optB88-vdW//r2SCAN+rVV10 gives the reaction MoCl5 → MoCl5* (between the inhibitors) at a full inhibitor layer of butylamine (bound by BuNH2 → C4H10N* + ½ H2; 5.9 per nm²), less one molecule per cell, on clean molybdenum (110) surface (1.54 nm² surface unit cell) (remark: not checked against measurements) a reaction energy (from the separated reactants to the adsorbed products) of -4.70 eV.
rev-vdW-DF2 gives the reaction Ru(Cp)* + O* → Ru(cyclo[CCHCHCHCH])* + OH* on Ru(10-15) (remark: this method puts whole depositions too far uphill) a reaction energy (each species adsorbed separately) of 0.45 eV.